AlN (aluminum nitride), Ca–H complex (Ca_Al–H_i), charge -1, spin 1/2, about Cs symmetry, nucleus: N with 4 Al at 1.88 to 1.92 Å, 2.16 Å from the atom with the most spin / HSE (remark: this charge is never the stable one) / isotropic ¹⁴N hfcc: 9.89 MHz / ¹⁴N dipolar HFCC A_dip (A∥ = A_iso + 2A_dip): 2.75 MHz / CQ(¹⁴N): -0.15 MHz / EFG asymmetry parameter η: 0.23 / atomic spin population (Voronoi partitioning): 0.048 electrons / atomic s spin population ρs (PAW sphere): 0.004 electrons
BN (F-43m), Be on B's site next to interstitial H, charge -1, spin 1/2, about C3v symmetry, nucleus: N with 3 B at 1.51 to 1.54 Å and 1 Be at 1.68 Å, 1.84 Å from the atom with the most spin, mean of 3 alike / HSE (remark: this charge is never the stable one) / isotropic ¹⁴N hfcc: 27.5 MHz / ¹⁴N dipolar HFCC A_dip (A∥ = A_iso + 2A_dip): 3.41 MHz / CQ(¹⁴N): -1.89 MHz / EFG asymmetry parameter η: 0.15 / atomic spin population (Voronoi partitioning): 0.061 electrons / atomic s spin population ρs (PAW sphere): 0.009 electrons